Simulation summary

Formula; Symmetry; Case; Theory; Result
SnSi2O6; C2, no. 5; -; vdW-DF-C09; mean atomic volume 12.9 Å3/atom
MgPb2Se2Te; Imm2, no. 44; +1.5% biaxial strain in the (010) plane, other dimensions held; PBEsol; "elastic strain energy 5.307 meV per atom; mean biaxial stress (tension positive) 1.988 GPa"
B2 PtAl; Pm-3m, no. 221; -; r2SCAN; mean atomic volume 14.4 Å3/atom
ordered Sc0.8Ga0.2N; R3m, no. 160; -; PET-MAD-S 1.6+D3(BJ) (machine-learned potential); mean atomic volume 13.7 Å3/atom